Simulation summary

compound & method & remark & energy change on exchange with a surface atom [eV] \\
\hline
Ru/Pd(2 ML)/Mo(110) (single adatom, pseudomorphic film) & r2SCAN+rVV10 & the adatom is metastable, as it's lower once it enters or rearranges the surface; the adatom is partly embedded, or the surface buckles under it; probably depends on the cell's size; the added element's arrangement is assumed & -0.210 \\
Mo/Co(2 ML)/Cu(100) (single adatom, pseudomorphic film) & DFT (PBEsol) & functionals disagree on its spin; the added element's arrangement is assumed & -0.503 \\
a single Co adatom on one layer of pseudomorphic Ni on Ru(0001) & DFT (PBEsol) & it's partly embedded in the top layer; the added element's arrangement is assumed & -0.096 \\
isolated Mo adatom on Ta(110) whose top layer contains Cr at a fraction of 1/4 & DFT (PBEsol) & the added element's arrangement is assumed & 0.271 \\
single Mo adatom on the W(211) surface & DFT (PBEsol) & - & 0.374 \\
single W adatom on the Ir(100) surface & r2SCAN+rVV10 & - & -0.431 \\
single Mo adatom on the Co(101̄0) surface & RPBE & functionals disagree on its spin & -0.217 \\
single Cu adatom on the Al(110) surface & r2SCAN+rVV10 & the adatom is metastable, as it's lower once it enters or rearranges the surface & -0.168 \\